Simulation summary

Compound & Symmetry & System & Theory & Remark & Result \\
\hline
CH$_{2}$CNH adspecies on the Si termination of NiSi$_{2}$(111) & - & - & optB88-vdW//rev-vdW-DF2 & the same calculation in rev-vdW-DF2 missed its lab check & chemisorption or physisorption energy (negative if bound) -1.98 eV; ΔE$_{form}$ with CH$_{4}$, NH$_{3}$ and H$_{2}$ gases as the energy reference 2.25 eV \\
elementary step CHCHO* + O* → CHCO* + OH* on Mo(111) & - & - & optB88-vdW//rev-vdW-DF2 & not checked against measurements & ΔE$_{r}$ (each adsorbed species calculated separately) 0.32 eV \\
diamond-cubic Ge & Fd-3m & Ti on Ge's site, in the growth that favours it most, with chemical potentials relative to the elements of -1.34 eV for Ti and 0 eV for Ge & r2SCAN with HSE06 band edges & an unsure finite-size correction; not checked against measurements & formation energy (charge +2, Fermi level at VBM) 3.54 eV; formation energy (charge 0, Fermi level at VBM) 2.74 eV; formation energy (charge -1, Fermi level at VBM) 3.79 eV; formation energy (charge -2, Fermi level at VBM) 4.61 eV; formation energy (charge -3, Fermi level at VBM) 6.00 eV; formation energy with the Fermi level at midgap 2.74 eV \\
reaction Al(N(CH3)2)Cl2* → AlCl2* + N(CH3)2* on Al/Co-terminated CoAl(110) & - & - & harmonic transition-state theory on rev-vdW-DF2 & this method missed its lab check on barriers & log₁₀ of the forward rate constant k$_{f}$ (s⁻¹) at 200 °C 7.7; log₁₀ of the forward rate constant k$_{f}$ (s⁻¹) at 300 °C 8.5; log₁₀ of the forward rate constant k$_{f}$ (s⁻¹) at 400 °C 9.1; base-10 logarithm of the per-site reverse rate constant in s⁻¹ at 300 °C and unit coverages 10.0; log10 γ at 300 °C, γ = reaction probability per gas-surface collision 0.0 \\